PBEsol on HSE06 geometries predicts that a manganese substitutional on silicon (Mn$_{Si}$) in 4H-silicon carbide (4H polytype, charge -1, spin 2, on the quasi-cubic site of Si, about Cs symmetry, nucleus: Mn with 4 C at 2.01 to 2.04 Å, part of the defect and with the most spin) (remark: transition-metal guests' couplings missed their lab check; the orbital term is left out, and may be large) has a ⁵⁵Mn isotropic hyperfine coupling constant of -62.5 MHz and a ⁵⁵Mn dipolar HFC constant (A∥ − A$_{iso}$)/2 of -15.0 MHz.